Simulation summary

When EuFCl(100) surface (P4/nmm, #129) (10.1 Å film) is calculated with DFT (r2SCAN), the surface energy γ is 0.60 J m⁻². When the (0001) surface of Co (P6/mmm) (4.0 Å film) is calculated with PET-OMat-S (machine-learned potential), the surface energy γ is 2.67 J m⁻². In the lab, Co (phase not stated) shows a mean surface energy of 2.282 J/m² (high temperature, printed temperature unit doubtful). We ran DFT (r2SCAN) on Al₅P₂As₂Sb(010) surface (Cm, #8) (4.0 Å film) and found that its surface energy γ is 0.66 J m⁻². We ran AM05 on intermetallic Nb₂Pd(101) surface (I4/mcm, #140) (6.0 Å film) (remark: doubtful: it includes the strain energy of another functional's geometry) and found that its surface energy γ is 2.36 J m⁻².